When monoclinic TiSnS4 [P21/c] is calculated with DFT-LDA (remark: without LO-TO splitting), the highest zone-center phonon is 356 cm⁻¹.

We ran r2SCAN+rVV10 on a (110) slab of tetragonal AgIn5 [P4/mmm] (4.6 Å thick) and found that its work function is 4.26 eV.

When a (010) slab of monoclinic Cd5SSeTe3 [Cm] (4.4 Å thick) is calculated with HISS, the electron affinity is 3.25 eV.

When a (110) slab of tetragonal MnFe2Ni2 [P4/mmm] (6.9 Å thick) is calculated with r2SCAN meta-GGA, the magnetic moment is 2.28 μB per atom.

We ran r2SCAN meta-GGA on the point defect Br_Se (site 3 of 4) in triclinic W2RuSe4 [P-1] (substitution level 1/16) and found that its lattice constant a is 6.678 Å, its lattice constant b is 6.696 Å, its lattice constant c is 6.848 Å, its mean distance from the doped site to its 3 nearest neighbours is 2.618 Å and its change in volume per atom is -0.137 %.

We ran mTASK on a (10-10) slab of trigonal Rb2KRhCl6 [P-3m1] (12.1 Å thick) and found that its calculated band gap is 2.69 eV.

When orthorhombic NbW3Mo8 [Cmmm] is calculated with HSE06 hybrid DFT, the formation energy is -0.03 eV per atom.

We ran DFT (PBEsol) on stannite-type Cu2HgGeTe4 and found that its formation energy is -0.08 eV per atom.